{"formula": "H-elimination step cyclo[CH(SiH₂)CHCHCHCH]* → cyclo[CH(SiH)CHCHCHCH]* + H* on a CoSi(100) slab with Co/Si termination", "xc": "RPBE//rev-vdW-DF2", "remark": "the top lies below the separated reactants or products", "E_TS − E_IS, with the adsorbed reactant as initial state [eV]": 0.10}
{"formula": "adsorbate-free Si(001)-(2x1)", "case": "band of the bend of SiH bonded to two Si and Sn (the higher in wavenumber of 2 such; one mode per cell) at the reacting site after the step SiH4(g) → SiH3* + H* (at the two atoms of one dimer (bare Si and bare Sn)), 2.4 nm² supercell", "xc": "DFT (PBEsol)", "remark": "not checked against measurements; the product may have lower forms; rough, from few k-points", "in-plane IR intensity per cell (x + y) [km/mol]": 410}